crystal & symmetry & functional & result \\
\hline
LiBe2MoO4 & R-3m & r²SCAN+U & mass density 4.33 g/cm3 \\
LuTeF & Cmcm & r²SCAN+rVV10 & heat of formation -2.80 eV atom⁻¹ \\
Li2Zn2O3 & C2 & r2SCAN & mass density 4.59 g/cm3; cohesive energy per atom 3.80 eV atom⁻¹ \\
metatelluric acid (H2TeO4) & P21/c & r²SCAN+rVV10 & heat of formation -1.05 eV atom⁻¹ \\
copper tantalum telluride (Cu3TaTe4) & P-43m & HSEsol & calculated minimum direct band gap 2.27 eV; calculated band gap with SOC 1.63 eV; mass density 7.09 g/cm3; energy above the convex hull of competing phases -78 meV per atom \\
NSCl & Immm & r²SCAN+rVV10 & calculated minimum direct band gap 2.96 eV \\
U7Sn2B10 & P-3m1 & PBE & mean atomic volume 13.6 Å3/atom \\
LiBaNbO4 & P63 & PBE & mean atomic volume 17.7 Å3/atom \\
ZnFe2ReO6 & R3 & r2SCAN & net magnetic moment μ 0.00 μB/atom \\
CaReO3 & P21/m & r2SCAN & highest magnetic moment on any atom 0.92 Bohr magnetons; μ_0M_s 0.00 T; energy of the lowest non-ferromagnetic order relative to the ferromagnetic state -226 meV per magnetic atom \\
MnSbO4 & Cmmm & r²SCAN+rVV10 & heat of formation -1.85 eV atom⁻¹ \\
Cs4AgI3 & Pm-3m & r²SCAN+rVV10 & mass density 3.80 g/cm3; cohesive energy per atom 2.59 eV atom⁻¹ \\